P21/c-phase Hf0.5Zr0.5O2 doped with vanadium (12.5% of cation sites), charge-balanced by cation vacancies (3.12% of cation sites), cell and ions relaxed to zero stress, single Zr14Hf13V4O64 SQS cell by r²SCAN+rVV10 (remark: not checked against measurements) → mean optical permittivity 4.98
Hf0.5Zr0.5O2:Sc (Pca2₁, 6.25% cation-site substitution, 1.56% of O sites vacant for charge balance), (111)-oriented film, ε = +3% (biaxial), one Hf15Zr15Sc2O63 special quasirandom structure, monodomain, x1 along the long cell axis, x3 along P referenced to fluorite by r²SCAN+rVV10 (remark: not checked against measurements) → piezoelectric constant e33 -1.74 C/m², piezoelectric constant e31 -3.40 C/m², piezoelectric constant e32 -2.43 C/m², piezoelectric constant e15 -0.43 C/m², piezoelectric constant e24 0.82 C/m²
vacuum-separated HfO2 (001) slab containing 8 cation layers and constructed from the monoclinic structure (space group P21/c), bare surfaces by r²SCAN+rVV10 (remark: not checked against measurements) → surface stress along the cell's 5.09 Å edge (positive if tensile) 3.08 N/m, surface stress perpendicular to the cell's 5.09 Å edge (positive if tensile) 4.13 N/m, magnitude of the shear surface stress along the cell's 5.09 Å edge 5.70 N/m
gas-phase DEA channel ZrF(OH) + e⁻ → ZrF + OH⁻ by r²SCAN-D4//ωB97X-D3(BJ) (remark: not checked against measurements; a ground state's spin is unsure) → thermochemical threshold energy at 0 K 3.94 eV
gas-phase reaction Hf(NMe2)3(NiPr2) → Hf(NMe2)3 + NiPr2 by PBE0-D3(BJ) → Hf-N distance to the leaving ligand in the reactant 2.035 Å, total Wiberg-Mayer bond order to the leaving ligand 0.97, relaxed force constant of the bond that breaks 296 N/m, Bader charge on the leaving ligand in the reactant -0.60 e, electronic dissociation energy to unrelaxed fragments 423 kJ/mol
gaseous ZrCl(OMe)3, name: chlorotrimethoxozirconium by B2GP-PLYP-D3(BJ)//ωB97X-D3(BJ) (remark: not checked against measurements) → vertical ionization energy 9.97 eV, adiabatic ionization energy 9.52 eV
CCl3Br → CCl2Br + Cl (gas phase) by B2GP-PLYP-D3(BJ)//ωB97X-D3(BJ) (remark: not checked against measurements) → bond dissociation energy at 0 K 2.81 eV
surface-bound SiH2I2 on (210)-oriented HfSi (silicon termination, axial lengths b < c < a) by rev-vdW-DF2 (remark: some starts fell apart, so it may be short-lived) → shortest bond from adsorbate Si to surface Hf 2.66 Å, shortest bond from adsorbate Si to surface Si 2.77 Å, shortest bond from adsorbate H to surface Hf 1.98 Å, shortest bond from adsorbate I to surface Hf 3.02 Å, longest I-Si bond length within the adsorbate 2.73 Å, longest Si-H bond length within the adsorbate 1.65 Å
fcc iridium (space group Fm-3m), Ga–vacancy pair (GaIr–VIr), in the most stable geometry along its diffusion pathway by DFT-r2SCAN (remark: the same calculation in PBEsol missed its lab check) → lowest principal value of the elastic dipole (positive if it expands the crystal) -12.6 eV, middle principal value of the elastic dipole (positive if it expands the crystal) -12.0 eV, highest principal value of the elastic dipole (positive if it expands the crystal) -11.1 eV
elementary step *SiH2I → *SiH2 + *I on tetragonal-phase MoSi2(110) with mixed Mo/Si termination by RPBE//rev-vdW-DF2 (remark: not checked against measurements) → reaction energy (each species adsorbed separately) -0.37 eV
layered hexagonal (held flat) GaN with Sc on 16.7% of the cation sites, clamped to the wurtzite phase's (0001) plane at -2% biaxial strain, one quasi-random Ga40Sc8N48 cell by r²SCAN+rVV10 → effective coordination number of Ga 3.1, mean bond length of Ga 1.822 Å, effective coordination number of Sc 3.9, mean bond length of Sc 2.023 Å, effective coordination number of N 3.0, mean bond length of N 1.843 Å
Ru(0001) (clean surface), reaction [C2H5O]* + Ru(EtCp)2 → EtCp* + [C2H5O]Ru(EtCp) (Ru(EtCp)2 = bis(ethylcyclopentadienyl)ruthenium) at a full inhibitor layer of ethanol (bound by EtOH → C2H5O* + ½ H2; 5.7 per nm²), cell footprint 1.57 nm², gas pressure set to 10 Pa by transition-state theory on optB88-vdW//r²SCAN+rVV10 (remark: not checked against measurements; from a constrained structure, not a true saddle; the top may be a constrained point on the way into the layer; with estimated vibrations) → log10 of the rate constant of the reaction from the adsorbed state in s⁻¹ (250 °C) -15.1
pristine RuAl (110) facet, C atom (bonded to H, 2 C and Zr; one of 5 alike) of intact adsorbed ZrCp(NMe2)3, coverage 1.00 × 10¹⁴ cm⁻² by r²SCAN ΔSCF on r²SCAN+rVV10 geometries (remark: not checked against measurements) → initial-state part of the C 1s shift (relative to C bonded to H, 2 C and Zr in gaseous ZrCp(NMe2)3, after adding the adsorbate-free surface's work function) 1.50 eV
gas-phase dissociative electron attachment e⁻ + Ga(EtCp) → Ga + EtCp⁻ by B2GP-PLYP-D3(BJ)//ωB97X-D3(BJ) (remark: not checked against measurements) → thermochemical threshold energy at 0 K 1.94 eV
β-Si3N4(0001) with 6.0 NH2/nm² and 6.0 NH/nm², band of the rock of NH2 bonded to Si (2 modes per cell) at the reacting site before the step N-H* + SiMe2(NMe2)2 → N-SiMe2(NMe2)* + HNMe2, slab model with a cell area of 1.5 nm² by rev-vdW-DF2 (remark: not checked against measurements; less sure, as it couples to atoms that were held) → infrared intensity (per cell, field normal to the surface) 4.0 km/mol
Mo(CH2CHCH2)3(CH2CHCH)(ads) → Mo(CH2CHCH2)3(ads) + CH2CHCH(ads) on Mo(110) by rev-vdW-DF2 (remark: this method puts whole depositions too far uphill) → reaction energy (each species adsorbed separately) -0.34 eV
amorphous In-Ga-Zn oxide (In:Ga:Zn = 2:1:3), O atom (bonded to 1 In, 1 Ga and 1 Zn; 2.54 Å from the defect) at an O vacancy (charge 0; the missing O was bonded to 1 In, 1 Ga and 2 Zn; nearest metals Ga at 1.7 Å, In at 1.9 Å, Zn at 2.0 Å, Zn at 2.6 Å and Ga at 2.8 Å) by DFT-r2SCAN (remark: such values missed their lab check; a learned potential made the glass; it may ionize in a larger cell) → quadrupole coupling C_Q of ¹⁷O 5.16 MHz, field-gradient asymmetry η 0.14
Hf(HCl)NCl3 adsorbed on Hf/N-terminated HfN(100) by r²SCAN+rVV10//rev-vdW-DF2 (remark: the same calculation in rev-vdW-DF2 missed its lab check; the program warned about an electronic state) → formation energy (against Hf(s), HCl(g), NH3(g) and H2(g)) -9.80 eV
bare non-crystalline InGaZnO4, C atom (in CF; bonded to F, and to O and Ga of the surface) of reacted CF2 (split into CF (on Ga and O) and F (on Ga and Zn)), coverage 0.86 × 10¹⁴ cm⁻² by r²SCAN on r²SCAN+rVV10 geometries (remark: one small patch, and a learned potential made the glass; other products may be lower; less sure, as electrons probably drifted into a level that the hole pulls down) → Bader charge of C (with the core hole, counting its charge) 0.56 e, adsorbate's gain of Bader electrons with the core hole (which overstates the charge transfer) 1.38
loss of one H atom from adsorbed CH3CN to the N/Ti-terminated TiN(100) surface, leaving CH2CN* and H* by rev-vdW-DF2 → C-H distance in the transition state (breaking bond) 1.53 Å, magnitude of the transition state's imaginary frequency (rigid slab) 1060 cm-1, net Bader charge on the adsorbate in the transition state -0.23 e, zero-point correction to the forward barrier -0.16 eV
bare Mo(110) vs. methylated a-SiO2 as a SiOCH model (2.8 nm⁻² Si-CH3, 1.4 nm⁻² OH), initial uptake of bis(ethylcyclopentadienyl)ruthenium after the inhibitor butanal (100 Pa; a layer with a one-molecule gap in each cell wherever it stays), at 10 Pa precursor by transition-state theory on optB88-vdW//r²SCAN+rVV10 (no better than guessing on published processes) (remark: r2SCAN+rVV10 missed its lab check on sticking probabilities; first steps on ideal surfaces, not a film's selectivity; one patch of a glass that a learned potential made; the limits are for a further step that takes 1 s or no time; the slab may have a lower form; this approach missed its lab check on selectivity; uptake on Mo(110) may be too high; uptake on SiOCH may be too high) → lower limit of log10 of the uptake rate on Mo(110) over that on SiOCH (150 °C) -2.1, upper limit of log10 of the uptake rate on Mo(110) over that on SiOCH (150 °C) 1.6
indium zinc oxide (amorphous, 1 In per 3 Zn), In atom (neighbours O at 2.03, 2.10, 2.14, 2.19 and 2.24 Å; nearest metal Zn at 2.90 Å), quenched, defect-free, sample ID 3 by LAK ΔSCF on r²SCAN geometries (remark: not checked against measurements; a learned potential made the glass) → core-level In 3d binding-energy shift (relative to its element's mean in the defect-free film) -0.01 eV
oxygen vacancy with 2 incorporated hydrogen atoms near the interface of amorphous HfO2 on amorphous InGa3Zn2O8, a-HfO2 side of interface 1, d = 0.2 Å by HISS (remark: one site in one model; shallow levels aren't counted; the passivant doesn't stay bonded at the defect) → stable charge across the gap of amorphous InGa3Zn2O8 4 e
polar o-ZrO2 co-doped on the cation sublattice with La (12.5%) and Ta (12.5%), unstressed, a single quasi-random Zr24La4Ta4O64 supercell, uniform P reversal in which polar and spacer layers trade places by HSE06 on r²SCAN+rVV10 geometries (remark: the polar phase is strongly distorted) → computed band gap (at the transition state) 5.25 eV